## α-cristobalite SiO₂(101) with a single-silanol density of 4.9 nm⁻², band of the C-H stretch of CH2 bonded to two C (mixed with the symmetric C-H stretch of CH2 bonded to two C; one mode per cell) at the reacting site after the step O-H* + Ir(MeCp)(chd) → O-Ir(chd)* + MeCpH (chd = 1,3-cyclohexadiene), supercell cross-section 1.6 nm²
PBEsol results
remark: such values missed their lab check in r2SCAN+rVV10; the product may have lower forms
harmonic frequency: 2944 cm^-1

## amorphous In-Ga-Zn oxide (In:Ga:Zn = 1:4:1), O atom (bonded to 1 In, 2 Ga and 1 Zn; 2.93 Å from the defect) at interstitial H (charge +1; as a hydroxyl; nearest metals Ga at 2.5 Å, Ga at 2.6 Å, Ga at 2.6 Å, Ga at 3.1 Å and Ga at 3.2 Å)
LAK on r²SCAN geometries results
remark: such values missed their lab check; a learned potential made the glass
nuclear quadrupole coupling constant C_Q of ¹⁷O: 3.74 MHz

## InGaZnO₄ in a low-density amorphous state at 4.75 g/cm³, O atom (neighbours In at 2.08 Å (which has 4 O), In at 2.09 Å (5 O), In at 2.13 Å (3 O); 2.43 Å from the defect) at an O vacancy (charge 0; the missing O was bonded to 2 In and 1 Ga; nearest metals In at 1.5 Å, Ga at 1.7 Å, Zn at 2.5 Å, In at 2.7 Å and Ga at 3.0 Å)
LAK ΔSCF on r²SCAN geometries results
remark: not checked against measurements; a learned potential made the glass; includes a lasting rearrangement of the glass
EB(O 1s) − ⟨EB(O 1s, defect-free film)⟩: -0.14 eV

## CH₃C(O)₂CHC(CH₂)O on Rh(100)
rev-vdW-DF2 results
net Bader charge of the adsorbate: -1.30 e
work-function difference between the surface with and without the adsorbate, one adsorbate per 1.16 nm²: -0.47 eV
highest harmonic vibrational frequency of the adsorbate: 3081 cm^-1